## C16H12HgN6O4 [P-1]
r2SCAN+rVV10 results
mean atoms-in-molecules (AIM) basin volume for Hg: 21.1 Å³
mean atoms-in-molecules (AIM) basin volume for C: 9.9 Å³
mean atoms-in-molecules (AIM) basin volume for O: 16.0 Å³
mean atoms-in-molecules (AIM) basin volume for N: 14.1 Å³
mean atoms-in-molecules (AIM) basin volume for H: 6.2 Å³

## Ca2Pt4GaSn3 intermetallic [P-4m2]
r²SCAN results
number of 5s electrons per tin atom in filled states: 1.5
occupied Sn 5s band centre relative to E_F: -8.00 eV
number of 5p electrons per tin atom in filled states: 2.9
occupied Sn 5p band centre relative to E_F: -3.54 eV

## LaMg6Ni6 intermetallic [Immm]
r²SCAN results
CIELAB lightness L*: 80
a*: 5
CIELAB b*: 7
CIELAB chroma C*: 9

## C12H12Br3N2Sb [P-1]
r2SCAN+rVV10 results
mean atoms-in-molecules (AIM) basin volume for N: 14.6 Å³
mean atoms-in-molecules (AIM) basin volume for H: 6.3 Å³
mean atoms-in-molecules (AIM) basin volume for C: 10.5 Å³
mean atoms-in-molecules (AIM) basin volume for Sb: 20.4 Å³
mean atoms-in-molecules (AIM) basin volume for Br: 39.5 Å³

## NaScVCl6 (sodium scandium vanadium chloride) [P-31c]
HSE06 results
theoretical energy band gap: 3.28 eV

## Ca10V3O12(PO4)3F2 [P-6]
HSE06 results
theoretical E_g (direct): 5.54 eV
theoretical band gap including spin-orbit coupling: 5.53 eV

## LaRhSb2 (lanthanum rhodium antimonide) [P4/nmm]
r2SCAN+rVV10 results
interband part of Im ε(ω) at a photon energy of 3 eV: 9.9
interband part of Im ε(ω) at a photon energy of 5 eV: 7.3

## Cs2OsCl2F4 [Fmmm]
r2SCAN+rVV10 results
electron effective mass m_e* along the a direction: 9.2 m₀
m_e* along b: 35 m₀

## Hf3Cu intermetallic [Pm-3n]
r²SCAN results
Hf 5d contribution to N(E_F) in states per eV per Hf atom: 1.17
Cu 3d contribution to N(E_F) in states per eV per Cu atom: 0.12

## BaSrInSbO6 [F-43m]
r²SCAN results
energy separation ΔE to the next valence band: 0.00 eV

## Cr2O5 [Pmmn]
r2SCAN+U+rVV10 results
atomic volume: 12.6 Å³/atom

## SrAu10In2 intermetallic [Fmmm]
r²SCAN results
N(E_F) with SOC: 0.29 per eV per atom

## RbY5Po8 [C2/m]
r2SCAN+rVV10 results
ΔH_f: -1.34 eV per atom

## Cu2Se3O6 [P-1]
r2SCAN+rVV10 results
mean net atomic charge of Cu from Bader analysis: 1.10 e
mean net atomic charge of Se from Bader analysis: 1.42 e
mean net atomic charge of O from Bader analysis: -1.08 e

## CaNiAuSi2 (calcium nickel gold silicide) [I-4m2]
r²SCAN results
Ca 3d contribution to N(E_F) in states per eV per Ca atom: 0.37
Ni 3d contribution to N(E_F) in states per eV per Ni atom: 0.80
Au 5d contribution to N(E_F) in states per eV per Au atom: 0.15
Si 3p contribution to N(E_F) in states per eV per Si atom: 0.41

## BaLaON [Pmc21]
r²SCAN results
electron effective mass m*: 0.44 m₀

## Y3ScRu8 intermetallic [R3m]
r²SCAN results
mean net atomic charge of Y from Bader analysis: 1.62 e
mean net atomic charge of Sc from Bader analysis: 1.58 e
mean net atomic charge of Ru from Bader analysis: -0.81 e

## ScHfNi4 intermetallic [F-43m]
r²SCAN results
principal EFG component V_zz at the Sc site: 0.00 ×10²¹ V/m²
principal EFG component V_zz at the Hf site: 0.00 ×10²¹ V/m²
principal EFG component V_zz at the Ni site: -3.40 ×10²¹ V/m²
electric field gradient asymmetry η at the nickel nucleus: 0.00
Ni quadrupolar coupling constant C_Q (absolute value): 13.3 MHz
maximum nickel nuclear quadrupole resonance (NQR) frequency: 6.66 MHz

## Cu5Au6Si [Immm]
r²SCAN results
principal EFG component V_zz at the Si site: -0.33 ×10²¹ V/m²
electric field gradient asymmetry η at the silicon nucleus: 0.71

## LaW2Si2C [P4/mmm]
r²SCAN results
ΔH_f: -0.42 eV per atom

## Hf2TaIn intermetallic [P4/mmm]
r²SCAN results
elastic constant C11: 147 GPa
elastic constant C12: 131 GPa
elastic constant C13: 99.7 GPa
elastic constant C33: 153 GPa
elastic constant C44: 91.5 GPa
elastic constant C66: 84.1 GPa

## CsPbScCl6 (cesium lead scandium chloride) [P312]
r2SCAN+rVV10 results
density of states effective mass for electrons: 33 m₀
effective density of states for electrons at T = 300 K: 4.7e+21 per cm³
E_CB2 − E_CB1: 0.00 eV
m_h: 15 m₀
hole DOS mass m_dh: 12 m₀
effective density of states in the valence band at 300 K: 9.9e+20 per cm³

## MgPt2Al intermetallic [Fm-3m]
r²SCAN results
reflectance at 450 nm: 58 %
reflectance at 550 nm: 51 %
reflectance at 633 nm: 63 %
reflectance at 650 nm: 65 %

## KNaZrCl6 (potassium sodium zirconium chloride) [P-31c]
HSE06 results
theoretical energy band gap: 5.15 eV